Experiment gives Zr3N4 (I-43d) a band gap of 1.6 eV (cubic Th3P4 type, direct; spectroscopy combined with theory, soft X-ray spectroscopy). According to rev-vdW-DF2, c-zirconium(IV) nitride has a calculated least direct gap of 0.75 eV. In the lab, LiZnP (F-43m) shows a = 5.78 Å (antifluorite type). According to r²SCANh, lithium zinc phosphide [F-43m] has a lattice constant a of 5.705 Å. Experimentally, CaMoO4 (I41/a) has a shear modulus of 40 GPa, a Young's modulus of 103 GPa, a Poisson's ratio of 0.29, a C11 of 144 GPa (powellite, single crystal, 298 K), a C12 of 66.4 GPa (single crystal) and a C13 of 46.6 GPa (tetragonal, single crystal, 298 K). According to SCAN, powellite (calcium molybdate) has an isotropic shear modulus of 37.8 GPa, an isotropic Young's modulus of 98.7 GPa, an isotropic Poisson's ratio of 0.306, an elastic constant C11 of 144 GPa, an elastic constant C12 of 66.3 GPa and an elastic constant C13 of 54.1 GPa. At the MS2 level, ThOTe [P4/nmm] shows an energy of formation of -2.7 eV per atom.